Task: estimate the MACE-MPA-0 (machine-learned potential) result for Sr3BeN2O in No. 123.
Answer: lowest optical phonon at the zone centre (negative if imaginary) 74.91 cm⁻¹

Task: estimate the r²SCAN-L result for As substituting for P in strontium gallium phosphide SrGaP in No. 62 (1 in 8) (remark: doubtful: it includes the strain energy of another functional's geometry).
Answer: substitution energy 0.02 eV

Q: What does r²SCAN+D3(BJ) give for a nanosheet of Sn2Se3Te in No. 6 (1 layer)?
A: The cleavage energy is 0.30 J/m2.

Q: What does BLYP give for In substituting for Bi in barium bismuth tantalum oxide Ba2BiTaO6 in No. 148 (1 in 4) (remark: doubtful: it includes the strain energy of another functional's geometry)?
A: The substitution energy is -0.89 eV.